First-principles data

compound & space group & case & functional & result \\
\hline
stibnite antimony(III) sulfide & - & +2% strain along [001], no Poisson relaxation & HSE06+D3 & lowest optical phonon at the zone centre (negative if imaginary) 16.73 cm⁻¹ \\
Ga$_{2}$AlBAs$_{4}$ & No. 111 & - & PET-OMAD-S (machine-learned potential) & shear modulus (Hill average) 41.72 GPa; Young's modulus (Hill average) 105.6 GPa; elastic constant C11 117.6 GPa; elastic constant C12 55.94 GPa; elastic constant C13 54.89 GPa; elastic constant C33 110.7 GPa \\